ωB97M-V without VV10//ωB97X-D3(BJ) predicts that gaseous ZnEt(NCO) (name: ethyl(isocyanato)zinc) (remark: not checked against measurements) has an α_iso (static, electronic) of 10.5 Å3.
DD-RSH-CAM gives a substitutional Re impurity at the Si site in zincblende Ge0.5Si0.5 (remark: a charge may not be stable) an upper limit of the stable charge-state range of 1 e.
HSE06 gives a substitutional Al impurity at the Hf site paired with H in an interstitial position in monoclinic HfO2 in P21/c (total spin moment of 1 μB in the +1 charge state and 0 μB in the 0 charge state) (remark: the same atoms are lower as another defect; the host also self-traps holes; from an extrapolated curve; such barriers missed their lab check, and real ones can be far lower) a classical barrier to hole trapping by the defect in charge state 0, from configuration-coordinate curves of 0.08 eV and a nonradiative hole capture barrier in the Marcus approximation, charge state 0 before capture of 0.09 eV.
RPBE//rev-vdW-DF2 predicts that MoO(C6H6)* dissociation into MoO* and C6H6* on Mo(321) (remark: no saddle was found on the path) has a barrier along the proposed path, relative to the adsorbed reactant of 0.33 eV.
r²SCAN on r²SCAN+rVV10 geometries gives a free-standing (100) film of 8 cation layers cut from tetragonal (P42/nmc) ZrO2 (indexed on a 3.6 × 3.6 × 5.2 Å cell, with 3 NH3 taken up on each face per 37 Å² cell) (remark: not checked against measurements; rough, as the bare film leaves this phase) a total-energy change on adsorption per NH3 added to the pristine slab (negative if stabilizing) of -0.756 eV.
rev-vdW-DF2 predicts that an ordered monolayer of the thiol C18H38S (R-SH → RS* + H*, R = octadecyl, H* on a surface anion) on bare rutile TiO2(110) (3.49 × 10¹⁴ molecules/cm², 2 per cell) (remark: not checked against measurements; sensitive to the slab's thickness; protons moved, so the layer isn't quite the equation's product) has an energy change per molecule on reaction of the gas with the uncoated surface (negative if energy is released) of -2.31 eV and an area-normalised energy of reaction between the uncoated substrate and the vapour (negative when exothermic) of -8.1 eV/nm².
r²SCAN+rVV10 predicts that the 180° domain wall on (100) in tetragonal PbTiO3 (at -1% biaxial strain across the polar axis) has a mean bond length dav of Ti away from the domain wall of 1.921 angstrom, a mean bond length dav of Pb away from the domain wall of 2.632 angstrom, a d_mean(Ti) at the domain wall of 1.919 angstrom, a d_mean(Pb) at the domain wall of 2.847 angstrom, a Pb mean bond length (moving domain wall, transition state) of 2.829 angstrom and a Ti mean bond length (moving domain wall, transition state) of 2.003 angstrom.
ωB97M-V//ωB97X-D3(BJ) gives the gas-phase dissociation CH3CF3⁺ → CF3⁺ + CH3 (parent molecule: 1,1,1-trifluoroethane) (remark: not checked against measurements) an E_diss at 0 K of 1.09 eV.
ωB97M-V without VV10//ωB97X-D3(BJ) gives gaseous NiFCl (name: chlorofluoronickel) (remark: not checked against measurements) an α_iso (static, electronic) of 5.74 Å3.
transition-state theory on optB88-vdW//r²SCAN+rVV10 predicts that the reaction Hf(NMe2)4 → Hf(NMe2)3* + NMe2* (Hf(NMe2)4 = tetrakis(dimethylamido)hafnium) at a full inhibitor layer of bis(dimethylamino)dimethylsilane (bound by SiMe2(NMe2)2 + H* → SiC4H12N* + C2H7N; 1.4 per nm²) on Cu native-oxide surrogate, Cu2O(100) with 5.6 bridging OH per square nanometer (1.43 nm² surface unit cell, gas-phase pressure of 10 Pa) (remark: not checked against measurements; from a constrained structure, not a true saddle; with estimated vibrations) has a lg(k/s⁻¹) for the reaction starting from the adsorbed state, 250 °C of -10.6.
B2GP-PLYP-D3(BJ)//ωB97X-D3(BJ) predicts that the gas-phase dissociative ionization e⁻ + SiH3(iBu) → SiH3⁺ + iBu + 2 e⁻ (remark: not checked against measurements) has a 0 K thermochemical limit for the reaction of 11.56 eV.
r²SCAN+rVV10 predicts that a freestanding 6-cation-layer (-201) slab cleaved from bulk C2/m β-Ga2O3 (orientation referred to a 12.2 Å × 3.0 Å × 5.8 Å cell, 2×1 periodic cell, after adsorption of 2 HF per 45 Å² on each face) (remark: not checked against measurements) has a bond length averaged over cation layer 1 as counted from each of the two surfaces of 1.961 angstrom, a bond length averaged over cation layer 2 as counted from each of the two surfaces of 1.916 angstrom and a bond length averaged over cation layer 3 as counted from each of the two surfaces of 1.933 angstrom.